Calculated properties

crystal, case, functional, remark, harmonic wavenumber of the guest with the glass held still (13th highest mode) [cm-1], harmonic wavenumber of the guest with the glass held still (14th highest mode) [cm-1], harmonic wavenumber of the guest with the glass held still (15th highest mode) [cm-1]
non-crystalline As2Se3, "one CH4 molecule, most favorable site in one cell, center to nearest glass atom 2.72 Å before insertion, shortest contact after insertion 3.02 Å for H–Se, no thermal motion", r2SCAN+rVV10, a learned potential made the glass, 110, 90, 70